2×1-reconstructed Si(001), otherwise H-terminated, reaction CH3* + H* → CH4(g) (recombinative desorption) at the two atoms of one dimer (Si-CH3 and Si-H), lateral cell area of 2.36 nm²
functional: r2SCAN+rVV10
TS distance between the C and H atoms that become bonded: 1.38 Å
TS bond length of the Si–C bond that is cleaved: 2.13 Å
TS bond length of the Si–H bond that is cleaved: 2.00 Å
lower bound on the imaginary frequency of the transition state: 1220 1/cm

Si₂H₆ adsorbed on TiN(111) terminated by a complete O layer on the sites of the next N layer, molecular adsorption, coverage 1.08 nm⁻²
functional: r2SCAN+rVV10
remark: an idealized termination; at best metastable, as a reacted form is lower in r2SCAN+rVV10
closest-contact distance between adsorbate Si and surface Ti atoms not bonded to each other: 4.20 Å
largest change in Si–Si bond distance upon adsorption: 0.012 Å
largest Si-H bond length change, adsorbed minus free molecule: 0.001 Å

Al solute atom at a CSL interface of Cu(111) and Ru(0001), solute coverage 1 atom per 0.72 nm², 13:12 coincidence cell, 16.1° rotation, Ru strained -2.7% and -2.7%
functional: PBEsol
remark: the same calculation in r2SCAN missed its lab check; an idealized interface, with no sites tried inside the Ru; the conductor would break within itself first
Rice-Wang ΔW_sep per solute, solute retained on the cleaved Ru surface (< 0 embrittling): 0.72 eV

tetragonal rutile O₂Sn, Sc_Sn center, q = -1, without phonon-carrier scattering, orientational average
functional: r2SCAN + T-matrix and Boltzmann transport
remark: this method missed its lab check on dopants that give free carriers; the defect's scattering is probably a little low
defect density required to reduce the lattice thermal conductivity by 10% at 300 K: 9e+19 cm^-3

Ti/GaSe monolayer with one upper-face Se monovacancy (one Ti atom, no substrate)
functional: HSE06+rVV10 on r2SCAN+rVV10 geometries
remark: not checked against measurements; may not be converged; a trap on the path costs more to leave; from below, a trap on the path costs more to leave; leaving the opening costs more
energy barrier for penetration through the sheet from above, measured from the landing site: 1.29 eV
through-sheet diffusion barrier from below, starting at the landing site: 0.14 eV

the reaction Ru(dmpd)2* + H* → Ru(dmpd)* + Hdmpd* on Ru(10-15), Hdmpd: 2,4-dimethyl-1,3-pentadiene, dmpd: 2,4-dimethylpentadienyl
functional: r2SCAN+rVV10//rev-vdW-DF2
remark: the same calculation in rev-vdW-DF2 missed its lab check; only an estimate, as no saddle converged
activation energy relative to the separately adsorbed reactants: 1.68 eV

the aqueous equilibrium [Fe(H2O)6]³⁺ + C4H4NO2⁻ ⇌ [Fe(C4H5NO2)(OH)(H2O)4]²⁺ + H2O, ligand, in any protonation state: succinimidate
functional: PBE0-D3(BJ)/SMD//B3LYP-D4 with no outer waters
remark: the same calculation in ωB97M-V/SMD missed its lab check; the method's mean absolute error on like measurements is 8.8 log units
decadic logarithm of the complexation constant at 25 °C: 19.8

amorphous oxide with a metal composition of In:Ga:Zn = 10:1:1, In atom (bonded to 6 O; 3.61 Å from the defect) at interstitial H (charge -1; as H on metal; nearest metals In at 1.9 Å, In at 2.2 Å, In at 2.6 Å, In at 3.2 Å and In at 3.3 Å)
functional: HSE06 on r2SCAN geometries
remark: such values missed their lab check, which had only other elements; a learned potential made the glass; usually not the lowest form at this charge
quadrupole coupling constant C_Q of ¹¹⁵In: 189 MHz

gallium zinc oxide (amorphous, 1 Ga per 2 Zn), Zn atom (bonded to 4 O; 3.59 Å from the defect) at an O vacancy holding one H (charge -1; as H on metal; the missing O was bonded to 2 Ga and 1 Zn; nearest metals Zn at 1.6 Å, Ga at 1.8 Å, Zn at 3.0 Å, Ga at 3.2 Å and Zn at 3.3 Å)
functional: HSE06 on r2SCAN geometries
remark: such values missed their lab check; a learned potential made the glass; metals trap two of the electrons, and in HSE06 such forms are almost never as stable as charge +1; the sign means little, as η is near 1
⁶⁷Zn quadrupole coupling constant (C_Q): 19.4 MHz

a free-standing (100) film of 8 cation layers cut from tetragonal (P42/nmc) HfO2, indexed on a 3.6 × 3.6 × 5.2 Å cell, with 3 NH3 taken up on each face per 37 Å² cell
functional: r2SCAN+rVV10
remark: not checked against measurements; some molecules are loosely bound and turn easily; sensitive to the arrangement of H; the k-mesh can miss a band edge
depth of the valence band maximum below the higher of the two surface vacuum levels: 4.87 eV
ionisation energy I measured to the lower of the slab's two vacuum levels: 4.81 eV
electron affinity of the surface with the higher vacuum level: 0.92 eV
electron affinity of the surface with the lower vacuum level: 0.87 eV
calculated E_gap (counting any surface states): 3.95 eV

bond scission in SiH₃N(CH₃)₂* yielding SiH₂N(CH₃)₂* + H* on hexagonal MoSi₂(10-11) terminated by Si atoms
functional: harmonic transition-state theory on RPBE//rev-vdW-DF2
log10 of the reaction probability per incident gas molecule at 300 °C: -15.0

(111) symmetric tilt boundary about the [1-10] axis in β-phase Sn
functional: r2SCAN
remark: this method missed its lab check; r2SCAN puts another bulk phase lower
interfacial energy of the grain boundary: 0.254 J m⁻²
grain boundary excess volume per unit area: 0.18 Å

GaF3(01-12) at its fivefold site, reaction Ga* + 3 F* + 2 H(Me2amd)(g) → Ga vacancy + GaF(Me2amd)2(g) + 2 HF(g) (Me2amd = N,N'-dimethylacetamidinate) at a top Ga atom (originally bonded to 5 F), 2.01 nm² cell
functional: HSE06-D3(BJ)//r2SCAN+rVV10
remark: r2SCAN+rVV10 missed its lab check on which materials etch
overall energy of reaction per atom etched: 3.69 eV

θ-Al₂O₃ (No. 12), V_Al–Hᵢ, lowest-energy structure taken separately for each charge
functional: HSE06
remark: the supercell may bias an open shell's anisotropy; not checked against measurements
lowest of the three principal elastic dipole components, charge -1, Fermi level pinned to the VBM (positive = lattice dilation): -12.9 eV
middle of the three eigenvalues of the elastic dipole P, charge state q = -1, Fermi level pinned at the VBM, P > 0 for expansion: -4.1 eV
highest principal component of the elastic dipole tensor, P_max (charge state -1, Fermi level at the valence band maximum, positive for expansion of the host): 8.2 eV

H interstitial in amorphous InGaZnO₄ (cooling rate 270 K/ps), averaged over 5 sites with the hydroxyl O coordinated by 1 In and 2 Zn
functional: HSE06
remark: a learned potential made the glass; not checked against measurements
Em,min for one proton hop to another O, q = +1: 0.87 eV

Ti(OMe)4 adsorbed on hydroxylated anatase TiO2(001), with 4.7 terminal OH per nm², molecular adsorption, coverage 0.78 nm⁻²
functional: rev-vdW-DF2//r2SCAN+rVV10
remark: not checked against measurements; the real surface's reconstruction is left out; counts from the monomer, though the vapour can be largely dimers
ΔE_ads (negative means binding): -1.76 eV